{"formula": "amorphous In-Ga-Zn-O (In:Ga:Zn = 5:1:3)", "case": "O atom (neighbours Ga at 1.82 Å (which has 4 O), In at 2.18 Å (6 O), In at 2.21 Å (6 O); 2.76 Å from the defect) at an O vacancy (charge 0; the missing O was bonded to 2 In and 1 Zn; nearest metals In at 1.4 Å, In at 2.1 Å, Zn at 2.2 Å, In at 3.2 Å and Zn at 3.3 Å), 1 eV broadening, energy scale calibrated to ZnO's measured peak", "xc": "r²SCAN with a full core hole", "remark": "not checked against measurements; a learned potential made the glass", "σ_peak (O K-edge absorption, 1st of 2 peaks) [Mb]": 1.47, "O K-edge XAS peak cross-section (peak 2 of 2) [Mb]": 0.65}
{"formula": "amorphous In-Ga-Zn-O (In:Ga:Zn = 3:1:2)", "case": "O atom (of a hydroxyl; neighbours Zn at 1.97 Å (which has 5 O), In at 2.31 Å (5 O), In at 2.34 Å (5 O); H at 0.998 Å; 1.0 Å from the defect) at interstitial H (charge +1; as a hydroxyl; nearest metals Zn at 2.3 Å, Zn at 2.3 Å, In at 2.6 Å, In at 2.9 Å and In at 3.0 Å), 1 eV broadening, energy scale calibrated to ZnO's measured peak", "xc": "r²SCAN with a full core hole", "remark": "not checked against measurements; a learned potential made the glass", "σ_peak (O K-edge absorption, 1st of 4 peaks) [Mb]": 0.86, "O K-edge XAS peak cross-section (peak 2 of 4) [Mb]": 0.97, "photoabsorption cross-section σ at the 3rd of 4 O K-edge peaks [Mb]": 1.20, "O K-edge NEXAFS peak height (absolute cross section, 4th of 4 peaks) [Mb]": 0.33}
{"formula": "InGaZnO4 quenched into the amorphous state at 3 K ps⁻¹", "case": "O atom (neighbours Ga at 1.95 Å (which has 5 O), Zn at 2.00 Å (5 O), In at 2.15 Å (5 O), In at 2.37 Å (6 O)), defect-free, quenched sample 1, 1 eV broadening, energy scale calibrated to ZnO's measured peak", "xc": "LAK with a full core hole on r²SCAN geometries", "remark": "not checked against measurements; a learned potential made the glass", "σ_peak (O K-edge absorption, 1st of 2 peaks) [Mb]": 1.04, "O K-edge XAS peak cross-section (peak 2 of 2) [Mb]": 0.75}
{"formula": "amorphous In-Ga-Zn-O (In:Ga:Zn = 1:1:2)", "case": "O atom (of a hydroxyl; neighbours Ga at 1.88 Å (which has 4 O), Zn at 2.04 Å (4 O); H at 0.981 Å; 0.98 Å from the defect) at interstitial H (charge +1; as a hydroxyl; nearest metals Ga at 2.3 Å, Zn at 2.4 Å, Ga at 2.7 Å, Zn at 2.9 Å and Ga at 3.6 Å), 1 eV broadening, energy scale calibrated to ZnO's measured peak", "xc": "r²SCAN with half a core hole", "remark": "not checked against measurements; a learned potential made the glass", "σ_peak (O K-edge absorption, 1st of 2 peaks) [Mb]": 1.42, "O K-edge XAS peak cross-section (peak 2 of 2) [Mb]": 0.46}